Calculated properties

| Compound | System | Theory | Remark | Root-mean-square width of the entire electron spin resonance spectrum arising from indium, gallium and hydrogen hyperfine interactions [mT] | Square root of the second central moment of the full EPR spectrum due to In, Ga and H hyperfine interactions without the nucleus contributing most [mT] | Participation ratio (PR) of the spin density as a fraction of a roughly 170-atom cell |
|---|---|---|---|---|---|---|
| InGaZnO4 (amorphous, quench rate = 3 K/ps) | O vacancy (charge +1; the missing O was bonded to 1 In, 1 Ga and 2 Zn; nearest metals Ga at 1.6 Å, In at 2.1 Å, Zn at 2.5 Å, Zn at 2.5 Å and Zn at 3.7 Å) | DFT (r2SCAN) | not checked against measurements; a learned potential made the glass; this form is never the stable one in HSE06 | 97.3 | 35.2 | 0.036 |